Computed values

| Compound | Space group | Case | Theory | Remark | Result | expt. |
|---|---|---|---|---|---|---|
| silver sodium tin chloride AgNaSn$_2$Cl$_6$ | R3 | - | N12-SX | - | calculated band gap 4.4 eV | - |
| beryllium magnesium selenide BeMgSe$_2$ | C2 | - | r2SCAN meta-GGA | - | static dielectric constant 8 | - |
| cadmium hafnium nitride CdHfN$_2$ | R$\bar{3}$m | - | revTPSS | - | formation energy -0.8 eV/atom | - |
| molybdenum tungsten nitride MoW$_2$N$_6$ | C222 | at 0.5 GPa | DFT (PBEsol) | doubtful | static dielectric constant 29 | - |
| magnesium zinc oxide Mg$_2$ZnO$_3$ | I4/mmm | at 4 GPa | HSE03 | - | calculated smallest direct gap 5.124 eV | - |
| aluminum sulfide (Al$_2$S$_3$) | C2/m | lattice fixed to that of Ga$_2$S$_3$ | HSE06+D3(BJ) | - | calculated smallest direct gap 3.237 eV | unstrained Al2S3 (P61): band gap = 4.1 eV |
| potassium yttrium niobium oxide KY$_2$NbO$_6$ | R3 | - | OFR2 | - | mean electron effective mass 3.78 m_e | - |
| Ga$_4$Al$_2$N$_4$SbP | Cm | +3% biaxial strain parallel to (100) | r2SCAN meta-GGA | without LO-TO splitting | highest zone-center phonon frequency 599 cm-1 | - |